First-principles data

bare (0001) face of ruthenium, MoCl5 adsorbed on a full inhibitor layer of bis(dimethylamino)dimethylsilane (bound by SiMe2(NMe2)2 → SiC6H17N2* + ½ H2; 1.9 per nm²), less one molecule per cell,, supercell area of 1.57 nm² by transition-state theory on rev-vdW-DF2//r2SCAN+rVV10 (remark: not checked against measurements; with estimated vibrations) → Arrhenius desorption activation energy of the intact molecule at 400 °C 5.28 eV, log10 of the molecular desorption rate constant in s⁻¹ at 250 °C -32.2, log10 of the molecular desorption rate constant in s⁻¹ at 400 °C -20.9, log10 of the molecular desorption rate constant in s⁻¹ at 550 °C -13.7
Si-terminated IrSi(011) bearing a NH$_2$ adlayer (axes b < a < c), A = 1.57 nm² by optB88-vdW//rev-vdW-DF2 (remark: not checked against measurements; the surface itself rearranges) → average formation energy per adsorbate at a coverage of 7.6 nm⁻², relative to gas-phase NH$_3$ and H$_2$ -0.66 eV, average formation energy per adsorbate at a coverage of 10.2 nm⁻², relative to gas-phase NH$_3$ and H$_2$ -0.49 eV, average formation energy per adsorbate at a coverage of 12.7 nm⁻², relative to gas-phase NH$_3$ and H$_2$ -0.33 eV, average formation energy per adsorbate at a coverage of 13.3 nm⁻², relative to gas-phase NH$_3$ and H$_2$ -0.27 eV
Co/Si-terminated CoSi$_2$(110) with adsorbed H$_2$O by r2SCAN+rVV10//rev-vdW-DF2 (remark: the same calculation in rev-vdW-DF2 missed its lab check on binding energies) → Gibbs free energy change on adsorption (harmonic) at 200 °C and 10 Pa 0.42 eV, Gibbs free energy change on adsorption (harmonic) at 300 °C and 10 Pa 0.62 eV, Gibbs free energy change on adsorption (harmonic) at 400 °C and 10 Pa 0.83 eV
a-InGaZnO$_4$ cooled at a rate of 270 × 10¹² K/s, O atom (bonded to 3 In; 3.22 Å from the defect) at an O vacancy holding one H (charge +1; as H on metal; the missing O was bonded to 1 In and 3 Zn; nearest metals Zn at 1.9 Å, Zn at 2.3 Å, In at 2.6 Å, Zn at 2.9 Å and Ga at 3.2 Å) by HSE06 on r2SCAN geometries (remark: such values missed their lab check; a learned potential made the glass; includes a lasting rearrangement of the glass) → ¹⁷O C_Q 5.79 MHz
Ta6 cluster adsorbed on clean GaN(10$\bar{1}$0), most stable configuration found, no reaction with the surface by DFT-PBEsol (remark: the same calculation in r2SCAN+rVV10 missed its lab check; a larger cell may hold a lower, longer shape; rests on an intact structure that is metastable against reacting with the surface; the flat form isn't level) → E$_b$ = [n E$_{adatom}$/slab − E$_{cluster}$/slab − (n − 1) E$_{slab}$]/n 0.56 eV, E_(N−1) + E$_1$ − E$_N$ (adsorbed clusters and isolated adatom) 0.84 eV, energy per atom relative to the bulk metal 1.84 eV, per-atom atomisation energy of the adsorbed cluster into gas-phase atoms, leaving the clean slab 7.09 eV, energy cost of dividing into two surface-bound clusters with 4 and 2 atoms 1.93 eV, energy cost of dividing into two surface-bound clusters with 3 and 3 atoms 2.32 eV
the gas-phase dissociative electron attachment e⁻ + SnS → Sn + S⁻ by CCSD(T)//ωB97X-D3(BJ) (remark: not checked against measurements; an atom's spin-orbit lowering may be too small) → thermochemical threshold at 0 K 2.79 eV
amorphous SiO$_2$ with 4.1 OH/nm², bis(ethylbenzene)molybdenum adsorbed on a full inhibitor layer of trimethoxy(propyl)silane (bound by Si(nPr)(OMe)3 + H* → SiC5H13O2* + CH4O; 2.8 per nm²), less one molecule per cell,, 1.45 nm² slab cell, gas phase at 10 Pa by transition-state theory on optB88-vdW//r2SCAN+rVV10 (remark: not checked against measurements; one patch of a glass that a learned potential made; the slab has a lower form; with estimated vibrations) → log10 of the equilibrium fractional coverage by the intact molecule at 250 °C, ignoring reactions -3.7
amorphous Si3N4 with 4.3 NH2 and 4.3 NH per nm², reaction [C4H11N]* + MoO2Cl2 → [C4H11N]·MoO2Cl2 at a full inhibitor layer of butylamine (bound by BuNH2 → C4H11N*; 1.7 per nm²), 1.16 nm² cell by r2SCAN+rVV10 (remark: an unconfirmed saddle; one patch of a glass that a learned potential made; the slab has a lower form) → r‡(Mo–N) for the reacting atoms 4.79 Å, r‡(N–Si) for the reacting atoms 3.05 Å
gas-phase reaction Mo(NEt2)6 → Mo(NEt2)5 + NEt2 by r2SCAN-D4//PBE0-D3(BJ) (remark: not checked against measurements; a species has a lower, rearranged form) → bond dissociation enthalpy at 298 K 124.0 kJ/mol
NiAl (nickel monoaluminide) [Pm$\bar{3}$m, no. 221], unsupported (100) film with a thickness of 0.72 nm, made, 5 atomic planes, Al termination on each side, ordered O adsorption on the top surface at 6.1 atoms nm⁻² by PBEsol on rescaled r2SCAN geometries (remark: this method missed its lab check on elements' work functions) → WF (avg. of top and bottom faces) 4.70 eV
V_O defect in amorphous In-Ga-Zn oxide, In/Ga/Zn = 4/2/3, 20 sampled electron trap sites, E$_F$ at the CBM by HSE06 (relaxed in HSE06) (remark: a learned potential made the glass; not checked against measurements) → proportion of sites with a stable charge of +2 65 %, proportion of sites with a stable charge of 0 35 %
TiSi$_2$ (titanium disilicide) [Fddd, no. 70], 1/2[01$\bar{1}$](011) slip, glide-plane interlayer distance 2.08 Å, b the shortest and c the longest cell axis by DFT (r2SCAN) (remark: not checked against measurements) → γ$_{usf}$ with in-plane atomic positions held fixed and relaxation along the plane normal 2214 mJ/m², fractional slip displacement at the energy maximum, relaxed only along the plane normal 0.31, ideal shear strength (atoms relaxed only normal to the slip plane) 21.60 GPa